Computed values

Calculations on Ag$_2$MnSiSe$_4$ (Pc) with r2SCAN meta-GGA yield a position of the strongest IR band of 398 cm-1, a maximum IR mode intensity of 376 km/mol per formula unit, a total IR intensity per unit volume of 8.26 km/mol per Å³, a strongest IR peak intensity normalized to the sum of all IR intensities of 23 % and a frequency of the highest optical mode at q = 0 neglecting LO–TO splitting of 412 cm-1.
With r2SCAN+U, we obtain for Li$_2$Cu$_5$Si$_4$O$_{14}$ (P$\bar{1}$) (remark: with a line 93% as strong at 983 cm⁻¹) a position of the strongest IR band of 902 cm-1.
With r2SCAN+U, we obtain for Sr2Cu(BO3)2 (P21/c) (remark: with a line 89% as strong at 1295 cm⁻¹) a position of the strongest IR band of 1181 cm-1.
Calculations on copper(II) iodate (P2$_1$) with r2SCAN+U (remark: with a line 83% as strong at 694 cm⁻¹) yield a position of the strongest IR band of 722 cm-1.
Calculations on CuZnMoO$_5$ (C2/m) with r2SCAN+U (remark: with a line 100% as strong at 777 cm⁻¹) yield a position of the strongest IR band of 888 cm-1.
With r2SCAN+U, we obtain for Cu$_2$VO$_3$(AsO$_4$) (Cc) (remark: with a line 93% as strong at 737 cm⁻¹) a position of the strongest IR band of 789 cm-1.
Calculations on TiTaO$_4$ (I4$_1$md) with r2SCAN+U (remark: with a line 97% as strong at 302 cm⁻¹) yield a position of the strongest IR band of 495 cm-1.
With r2SCAN meta-GGA, we obtain for Mn$_2$CrI$_4$Br$_2$ (C2/m) (remark: with a line 95% as strong at 105 cm⁻¹) a position of the strongest IR band of 123 cm-1.